Calculated properties

## BaCaLaAsO6 in F-43m
PBE results
remark: without LO-TO splitting
highest-frequency Γ mode without LO–TO splitting: 733 cm⁻¹

## rhombohedral GeTe, +0.75% biaxial strain in the (0001) plane
LDA results
remark: without LO-TO splitting
highest-frequency Γ mode without LO–TO splitting: 114 cm⁻¹
experiment: unstrained GeTe (rhombohedral, R3m): highest zone-centre phonon 140 cm⁻¹ (A1 mode, Raman)

## NbSSe, sheet, -0.75% biaxial strain in its plane
PET-OMAD-S (machine-learned potential) results
remark: without LO-TO splitting
highest-frequency Γ mode without LO–TO splitting: 363 cm⁻¹

## Ga5P3As2 in R3m, No. 160
PBE results
remark: without LO-TO splitting
highest-frequency Γ mode without LO–TO splitting: 362 cm⁻¹

## KSbV2O8 in R-3, No. 148
PET-OMat-S (machine-learned potential) results
remark: without LO-TO splitting
highest-frequency Γ mode without LO–TO splitting: 995 cm⁻¹

## NbSe2, isolated sheet, +2.4% biaxial strain in its plane
r2SCAN results
remark: without LO-TO splitting
highest-frequency Γ mode without LO–TO splitting: 275 cm⁻¹

## IrSbS in Pca21, No. 29
PBEsol results
remark: without LO-TO splitting
highest-frequency Γ mode without LO–TO splitting: 362 cm⁻¹

## BaMnPbBi in Imm2, No. 44
MACE-MPA-0 (machine-learned potential) results
remark: without LO-TO splitting
highest-frequency Γ mode without LO–TO splitting: 139 cm⁻¹